Computed values

We ran DD-RSH-CAM on Pd on Ti's site in rutile TiO2 (P42/mnm) (remark: a charge may not be stable) and found that its classical NMP barrier (e⁻ capture, initial charge state 0) is 0.20 eV.